Calculated properties

When a surface Pd atom (bonded to 9 Pd, and to Co of the adsorbate; 0.1 Å above the adsorbate-free surface's top heavy atom; one of 2 alike) beside the adsorbed product of the step CoCp(CO)2 → Co(C5H5)(CO)* + CO* on pristine Pd(111) (coverage 0.95 per nm²) is calculated with r²SCAN on r²SCAN+rVV10 geometries (remark: may be in another magnetic state; the product may have lower forms), the atoms-in-molecules (AIM) charge on Pd in the ground state is -0.06 e, the Bader charge on core-ionised Pd, counting the hole's positive charge is 0.12 e and the initial-state Pd 3d5/2 CLS range over like atoms (max − min) is 0.08 eV. We ran r2SCAN on diffusion of interstitial palladium in VN (vanadium mononitride) (space group P-6m2) and found that its Bader charge on Pd in the most stable configuration is 0.17 e, its m_Pd, lowest-energy state is 0 μ_B, its ΔV_rel (ground state) is 23.1 Å³, its minimum Pd-N distance in the ground state is 1.96 Å and its minimum Pd-V distance in the ground state is 2.14 Å. We ran r2SCAN on Pd_Hf in HfC (hafnium monocarbide) (space group Fm-3m) and found that its q_Bader(Pd) is 0.45 e, its μ(Pd) is 0 μ_B, its V_rel is -2.7 Å³ and its shortest Pd-C interatomic distance is 2.33 Å.